We ran DFT-PBE on RbC8 (Fddd) (-2.25% uniaxial strain along [010], other dimensions held) (remark: doubtful) and found that its density of states within about 0.4 eV of the Fermi energy is 0.188 states/eV per atom.
We ran DFT-r2SCAN on ZrTi5N6 (C2/m) (+2% biaxial strain in the (001) plane, other dimensions held) and found that its density of states within about 0.4 eV of the Fermi energy is 0.438 states/eV per atom, its strain energy is 15.30 meV per atom and its average in-plane stress (tensile positive) is 12.16 GPa.